Calculated properties

Compound  Space group  System  Functional  Result
Mn2Fe3Co4Pd9  P4/mmm, #123  (109) surface plane  r2SCAN  surface energy per unit area 1.94 J/m2
CaMg7O8  Fm-3m, #225  (110) surface plane  r2SCAN  surface energy per unit area 2.71 J/m2
Li7AlNb2O10  P-1, #2  -  HSE06  calculated E_gap 5.60 eV
Nb3S4  P63/m, #176  (21-30) surface plane  r2SCAN+rVV10  surface energy per unit area 1.12 J/m2
BiAl2O3F3  P31m  -  r2SCAN+rVV10  bulk elastic modulus 80 GPa
TlPt2S3  P-3m1, #164  -  r2SCAN+rVV10  ρ_calc 8.98 g/cm³; formation energy ΔEcp relative to the most competing phases -34 meV/atom; cohesive energy per atom 4.50 eV/atom
FePt3Sb3As3Te2  P21, #4  -  r2SCAN+rVV10  magnetic moment 0.00 μB per atom
TlBi4Sb3I22  P-1, #2  -  r2SCAN  magnetic moment 0.00 μB per atom